First-principles data

formula & system & functional & remark & result \\
\hline
Ti in place of Al at the 180° domain wall on (11-20) in wurtzite AlN & the armchair inversion boundary, charge +1, one defect per 107 Å² of wall & r2SCAN+rVV10 & not checked against measurements; uncorrected for its images' field, which can attract the wall & defect binding energy at the domain wall, where positive values favor binding 0.076 eV; magnitude of the energy change of the defect from one domain to the other 0.000 eV \\
vacancy of oxygen at the 180-degree domain wall on (010) in polar orthorhombic (Pca21) Hf0.5Zr0.5O2 & with the tetragonal pattern reversed and the polar layers in register, which is locally Pbca, cations ordered in planes that alternate along c, charge +1, defect at (0.25, 0.75, 0.25) of the non-polar parent's cell, 3-fold O site, one defect per 53 Å² of wall & r2SCAN+rVV10 & not checked against measurements; uncorrected for its images' field, which can attract the wall & defect binding energy at the domain wall, where positive values favor binding 0.000 eV; magnitude of the energy change of the defect from one domain to the other 0.000 eV \\
Y in place of Hf paired with a vacancy of O at the 180° domain wall on (100) in polar orthorhombic (Pca21) Hf0.5Zr0.5O2 & with the tetragonal pattern reversed and the polar layers in register, cations ordered in planes that alternate along c, charge +1, defect at (0, 0, 0) and (0.25, -0.25, -0.25) of the non-polar parent's cell, 3-fold O site, one defect per 51 Å² of wall & PBEsol on r2SCAN+rVV10 geometries & not checked against measurements; the defect changes its form as the wall passes; a layer can be half reversed, so the wall's places are only nominal; a lower state, in which the wall leaves or distant rows reverse, isn't counted; the wall slides freely from some places; the wall is held partway through a step, so it depends on the defects' spacing; uncorrected for its images' field, which can attract the wall & defect binding energy at the domain wall, where positive values favor binding 0.881 eV \\
substitutional Lu on the Al site at the 180° domain wall lying in the (10-10) plane of wurtzite AlN & IDB*-type inversion domain wall (zigzag), defect in the 0 charge state, areal defect density 1/93 Å⁻² & HSE06 on r2SCAN+rVV10 geometries & not checked against measurements & defect binding energy at the domain wall, where positive values favor binding 0.043 eV; magnitude of the energy change of the defect from one domain to the other 0.000 eV \\
ytterbium substituted on the hafnium site at the 180° domain wall on (010) in ferroelectric Pca2_1 Hf0.5Zr0.5O2 & Pbca-like DW, reversed tetragonal mode, in-register polar layers, c-layered cations, q = -1, defect at nonpolar parent position (0, 0, 0), ADW = 53 Å² per defect & LDA on r2SCAN+rVV10 geometries & not checked against measurements; uncorrected for its images' field, which can attract the wall & defect binding energy at the domain wall, where positive values favor binding 0.032 eV; magnitude of the energy change of the defect from one domain to the other 0.001 eV \\
iron–oxygen vacancy pair (Fe on the Ti site) located at the 180° (100) domain boundary in tetragonal PbTiO3 & with a and b clamped to SrTiO3, charge +1, defect at (0.5, 0.5, 0.5) and (0.5, 0, 0.5) of the non-polar parent's cell, one defect per 65 Å² of wall & PBEsol on r2SCAN+rVV10 geometries & not checked against measurements; uncorrected for its images' field, which can attract the wall & defect binding energy at the domain wall, where positive values favor binding 0.259 eV; magnitude of the energy change of the defect from one domain to the other 0.001 eV \\
Al_Hf–V_O complex at the 180° (010) domain wall in orthorhombic Pca2_1 HfO2 & tetragonal mode preserved across the wall, polar layers in registry, q = +1, defect pair at (0, 0, 0) and (-0.25, -0.25, -0.25) in the nonpolar parent cell, 3-fold coordinated O site, one pair per 53 Å² of wall & LDA on r2SCAN+rVV10 geometries & not checked against measurements; the defect partly reverses its neighbours; the wall slides freely from some places; uncorrected for its images' field, which can attract the wall & defect binding energy at the domain wall, where positive values favor binding 1.001 eV \\
a vacancy of O at the 180° domain wall on (100) in polar orthorhombic (Pca21) HfO2 & with the tetragonal pattern reversed and the polar layers in register, charge 0, defect at (0.25, 0.25, 0.25) of the non-polar parent's cell, 4-fold O site, one defect per 51 Å² of wall & LDA on r2SCAN+rVV10 geometries & not checked against measurements & defect binding energy at the domain wall, where positive values favor binding 0.107 eV; magnitude of the energy change of the defect from one domain to the other 0.000 eV \\
substitutional Ga on the Zn site at the 180° domain wall lying in the (21-30) plane of wurtzite ZnO & IDB*, kink density 1 per 2.5 cells, wall displacement via kink migration, charge +1, wall coverage one defect per 89 Å² & HSE06 on r2SCAN+rVV10 geometries & not checked against measurements; uncorrected for its images' field, which can attract the wall & defect binding energy at the domain wall, where positive values favor binding 0.083 eV; magnitude of the energy change of the defect from one domain to the other 0.002 eV \\
Al in place of Zr at the 180° domain wall on (010) in polar orthorhombic (Pca21) ZrO2 & with the tetragonal pattern kept and the polar layers in register, charge -1, defect at (0, 0, 0) of the non-polar parent's cell, one defect per 54 Å² of wall & PBEsol on r2SCAN+rVV10 geometries & not checked against measurements; the wall slides freely from some places; uncorrected for its images' field, which can attract the wall & defect binding energy at the domain wall, where positive values favor binding 0.380 eV \\
Zn vacancy at the 180° domain wall on (21-30) in wurtzite ZnO & IDB*, kink density 1 per 2.5 cells, wall displacement via kink migration, charge -2, wall coverage one defect per 89 Å² & LDA on r2SCAN+rVV10 geometries & not checked against measurements; uncorrected for its images' field, which can attract the wall & defect binding energy at the domain wall, where positive values favor binding 0.365 eV; magnitude of the energy change of the defect from one domain to the other 0.000 eV \\
Al_Hf–V_O complex at the 180° (010) domain wall in orthorhombic Pca2_1 Hf0.5Zr0.5O2 & with the tetragonal pattern reversed and the polar layers in register, which is locally Pbca, cations ordered in planes that alternate along c, charge +1, defect at (0, 0, 0) and (0.25, -0.25, 0.25) of the non-polar parent's cell, 3-fold O site, one defect per 53 Å² of wall & HSE06 on r2SCAN+rVV10 geometries & not checked against measurements; uncorrected for its images' field, which can attract the wall & defect binding energy at the domain wall, where positive values favor binding -0.002 eV; magnitude of the energy change of the defect from one domain to the other 0.000 eV \\
Sc substituting for Al paired with an N vacancy at the 180° domain wall on (11-20) in wurtzite AlN & inversion boundary with armchair geometry, one defect of charge +1 per 107 Å² of boundary, on sites (0.333, 0.667, 0) and (-0.333, 0.333, 0) of the nonpolar prototype cell & HSE06 on r2SCAN+rVV10 geometries & not checked against measurements; uncorrected for its images' field, which can attract the wall & defect binding energy at the domain wall, where positive values favor binding 0.287 eV; magnitude of the energy change of the defect from one domain to the other 0.000 eV \\
Mg substituting for Zn paired with an O vacancy at the 180° domain wall on (21-30) in wurtzite ZnO & IDB* domain wall, kink-to-kink distance 2½ cells, step carried by the kinks already present, charge 0, two-site defect at (0.333, 0.667, 0) and (0.333, 0.667, -0.5) of the nonpolar parent unit cell, planar defect density of 1 per 89 Å² of wall & PBEsol on r2SCAN+rVV10 geometries & not checked against measurements & defect binding energy at the domain wall, where positive values favor binding 0.094 eV; magnitude of the energy change of the defect from one domain to the other 0.435 eV \\
Y in place of Zr paired with a vacancy of O at the 180° domain wall on (010) in polar orthorhombic (Pca21) ZrO2 & with the tetragonal pattern kept and the polar layers in register, charge +1, defect at (0, 0, 0) and (-0.25, -0.25, -0.25) of the non-polar parent's cell, 3-fold O site, one defect per 54 Å² of wall & r2SCAN+rVV10 & not checked against measurements; the defect's form is only metastable; the wall slides freely from some places; uncorrected for its images' field, which can attract the wall & defect binding energy at the domain wall, where positive values favor binding 1.229 eV \\
Si in place of Hf at the 180° domain wall on (010) in polar orthorhombic (Pca21) HfO2 & with the tetragonal pattern reversed and the polar layers in register, which is locally Pbca, charge 0, defect at (0, 0, 0) of the non-polar parent's cell, one defect per 53 Å² of wall & r2SCAN on r2SCAN+rVV10 geometries & not checked against measurements & defect binding energy at the domain wall, where positive values favor binding 0.009 eV; magnitude of the energy change of the defect from one domain to the other 0.001 eV \\
N vacancy at the 180° domain wall on (10-10) in wurtzite AlN & IDB*-type inversion domain wall (zigzag), defect in the +1 charge state, areal defect density 1/93 Å⁻² & PBEsol on r2SCAN+rVV10 geometries & not checked against measurements; uncorrected for its images' field, which can attract the wall & defect binding energy at the domain wall, where positive values favor binding 0.201 eV; magnitude of the energy change of the defect from one domain to the other 0.000 eV \\
substitutional Hf on the Ga site at the 180° domain wall lying in the (21-30) plane of wurtzite GaN & IDB*, kink density 1 per 2.5 cells, wall displacement via kink migration, charge +1, wall coverage one defect per 87 Å² & r2SCAN on r2SCAN+rVV10 geometries & not checked against measurements; uncorrected for its images' field, which can attract the wall & defect binding energy at the domain wall, where positive values favor binding 0.112 eV; magnitude of the energy change of the defect from one domain to the other 0.000 eV \\
silicon substituted on the zirconium site at the 180° domain wall on (100) in ferroelectric Pca2_1 ZrO2 & with the tetragonal pattern reversed and the polar layers in register, charge 0, defect at (0, 0, 0) of the non-polar parent's cell, one defect per 51 Å² of wall & r2SCAN on r2SCAN+rVV10 geometries & not checked against measurements; the defect partly reverses its neighbours; the two domains differ here, though by symmetry they shouldn't; the wall slides freely from some places & defect binding energy at the domain wall, where positive values favor binding -0.093 eV \\
Ca in place of Hf at the 180° domain wall on (010) in polar orthorhombic (Pca21) Hf0.5Zr0.5O2 & with the tetragonal pattern reversed and the polar layers in register, which is locally Pbca, cations ordered in planes that alternate along c, charge -2, defect at (0, 0, 0) of the non-polar parent's cell, one defect per 53 Å² of wall & r2SCAN+rVV10 & not checked against measurements; uncorrected for its images' field, which can attract the wall & defect binding energy at the domain wall, where positive values favor binding 0.069 eV; magnitude of the energy change of the defect from one domain to the other 0.000 eV \\
nitrogen substituted on the oxygen site at the 180° domain wall on (010) in ferroelectric Pca2_1 Hf0.5Zr0.5O2 & with the tetragonal pattern reversed and the polar layers in register, which is locally Pbca, cations ordered in planes that alternate along c, charge -1, defect at (0.25, 0.25, 0.25) of the non-polar parent's cell, 4-fold O site, one defect per 53 Å² of wall & PBEsol on r2SCAN+rVV10 geometries & not checked against measurements; uncorrected for its images' field, which can attract the wall & defect binding energy at the domain wall, where positive values favor binding 0.010 eV; magnitude of the energy change of the defect from one domain to the other 0.009 eV \\
Hf in place of Al at the 180° domain wall on (21-30) in wurtzite AlN & an IDB* with a kink every 2½ cells, whose step moves those kinks, at -2% biaxial strain across the polar axis, charge +1, one defect per 81 Å² of wall & PBEsol on r2SCAN+rVV10 geometries & not checked against measurements; uncorrected for its images' field, which can attract the wall & defect binding energy at the domain wall, where positive values favor binding 0.025 eV; magnitude of the energy change of the defect from one domain to the other 0.000 eV \\
substitutional H on the N site at the 180° domain wall lying in the (11-20) plane of wurtzite AlN & wall: armchair IDB, defect charge: +2, wall area per defect: 107 Å² & r2SCAN+rVV10 & not checked against measurements; uncorrected for its images' field, which can attract the wall & defect binding energy at the domain wall, where positive values favor binding 0.389 eV; magnitude of the energy change of the defect from one domain to the other 0.000 eV \\
La in place of Hf paired with a vacancy of O at the 180° domain wall on (010) in polar orthorhombic (Pca21) HfO2 & with the tetragonal pattern reversed and the polar layers in register, which is locally Pbca, charge +1, defect at (0, 0, 0) and (0.25, -0.25, 0.25) of the non-polar parent's cell, 3-fold O site, one defect per 53 Å² of wall & r2SCAN on r2SCAN+rVV10 geometries & not checked against measurements; the defect's form is only metastable; a lower form on the path isn't counted; uncorrected for its images' field, which can attract the wall & defect binding energy at the domain wall, where positive values favor binding -0.040 eV \\